Simulation summary

LAK on r²SCAN geometries run on am-InGaZnO4, O atom (bonded to 2 In, 1 Ga and 1 Zn; 3.15 Å from the defect) at an O vacancy (charge +2; the missing O was bonded to 1 In and 2 Ga; nearest metals Ga at 1.9 Å, Ga at 2.2 Å, In at 2.3 Å, Zn at 2.8 Å and Zn at 2.9 Å) (remark: such values missed their lab check; a learned potential made the glass) finished: quadrupole coupling C_Q of ¹⁷O = -1.20 MHz
HSE06 on r²SCAN geometries run on amorphous In-Ga-Zn-O (In:Ga:Zn = 5:1:6), O atom (bonded to 2 Ga and 1 Zn at 1.83 to 1.95 Å), defect-free, melt-quenched sample 2 (remark: such values missed their lab check; a learned potential made the glass) finished: quadrupole coupling C_Q of ¹⁷O = 5.05 MHz
LAK on r²SCAN geometries run on amorphous In-Ga-Zn oxide (In:Ga:Zn = 5:1:3), O atom (bonded to 2 In and 2 Zn; 3.45 Å from the defect) at interstitial H (charge -1; as H on metal; nearest metals Zn at 1.7 Å, In at 1.8 Å, Zn at 2.6 Å, Zn at 3.1 Å and Ga at 3.2 Å) (remark: such values missed their lab check; a learned potential made the glass; usually not the lowest form at this charge) finished: quadrupole coupling C_Q of ¹⁷O = 3.00 MHz
HSE06 on r²SCAN geometries run on gallium zinc oxide (amorphous, 1 Ga per 5 Zn), O atom (bonded to 1 Ga and 3 Zn at 1.91 to 2.08 Å), defect-free, melt-quenched sample 1 (remark: such values missed their lab check; a learned potential made the glass) finished: quadrupole coupling C_Q of ¹⁷O = 2.15 MHz